PBEsol on HSE06 geometries predicts that antisite Al on the N sublattice in wurtzite aluminium nitride [P63mc] (charge +1, spin 3/2, about C3v symmetry, nucleus: Al with 4 Al at 2.37 to 2.39 Å, part of the defect and with the most spin) (remark: the isotropic part lacks core polarization) has an isotropic hyperfine parameter a for ²⁷Al of 88.2 MHz and a ²⁷Al anisotropic hyperfine constant b (A∥ = a + 2b) of -1.01 MHz.

HSE06 hybrid DFT predicts that F on O's site in theta-Al2O3 [C2/m] (charge 0, spin 1/2, on the O site with 3 Al at a mean 1.79 Å, about Cs symmetry, nucleus: Al with 3 O at 1.75 to 1.81 Å and 1 F at 1.97 Å, with the most spin, mean of 2 alike) (remark: this charge is never the stable one; the isotropic part lacks core polarization) has an isotropic hyperfine parameter a for ²⁷Al of 526 MHz and a ²⁷Al anisotropic hyperfine constant b (A∥ = a + 2b) of 27.3 MHz.

DD-PBE0 on HSE06 geometries gives a pair made of a vacancy and Al on a lattice site in diamond cubic elemental silicon (charge -1, spin 1, about D3d symmetry, nucleus: Al with 6 Si at 2.74 to 2.76 Å, part of the defect, 2.74 Å from the atom with the most spin) (remark: the ground state is unsure; the isotropic part lacks core polarization) an isotropic hyperfine parameter a for ²⁷Al of -50.6 MHz and a ²⁷Al anisotropic hyperfine constant b (A∥ = a + 2b) of 0.53 MHz.